Compound & Space group & Functional & Remark & Result \\
\hline
F-43m InSb(111)A on P63/mmc MoS2(0001) & - & r2SCAN+rVV10 with HSE06 band edges & - & valence band offset of InSb with respect to MoS$_2$ 1.05 eV; conduction band offset of InSb with respect to MoS$_2$ -0.310 eV \\
monoclinic BiVO$_4$(010)/Bi$_2$TeO$_6$(010) interface & - & r2SCAN+rVV10 with HSE06 band edges & - & valence band offset of BiVO$_4$ with respect to Bi$_2$TeO$_6$ 0.526 eV; conduction band offset of BiVO$_4$ with respect to Bi$_2$TeO$_6$ 0.699 eV \\
WAlSi & P3212 & r2SCAN & - & calculated band gap 0.0 eV \\
cubic ZrO$_2$(110) covered by cubic C(110), lattice match 2 & - & r2SCAN+rVV10 & - & smallest cross-interface atomic separation 1.47 Å \\
interface between CuZn(110) and ZrO2-ended BaZrO$_3$(001) & - & r2SCAN+rVV10 & this method failed a lab check: a work of adhesion's change between two substrates & ideal work of separation (W$_{sep}$) 0.980 J/m2; W$_{ad}$ (capped at 2γ_metal) 0.980 J/m2; θ$_c$ 113 degrees \\
In0.25Al0.125Ga0.625As/Al0.625Ga0.375As0.75Sb0.25 on GaAs(001) & - & HSE06 + spin-orbit coupling & - & conduction band offset of Al$_{0.625}$Ga$_{0.375}$As$_{0.75}$Sb$_{0.25}$ with respect to In$_{0.25}$Al$_{0.125}$Ga$_{0.625}$As 0.351 eV; valence band offset of In$_{0.25}$Al$_{0.125}$Ga$_{0.625}$As with respect to Al$_{0.625}$Ga$_{0.375}$As$_{0.75}$Sb$_{0.25}$ -0.0873 eV; calculated bandgap of In$_{0.25}$Al$_{0.125}$Ga$_{0.625}$As 1.16 eV; calculated bandgap of Al$_{0.625}$Ga$_{0.375}$As$_{0.75}$Sb$_{0.25}$ 1.42 eV \\
CaPtF$_6$(01-12) covered by Co$_2$AlSi$_2$(01-11) & - & r2SCAN+rVV10 & - & smallest cross-interface atomic separation 1.66 Å; interface dipole potential step ΔV -1.53 eV \\
C2/m CuAl(001) on P-4m2 HgCdTe2(001) [zincblende (100)] & - & r2SCAN+rVV10 & this method failed a lab check: work of separation & separation work 0.926 J/m2 \\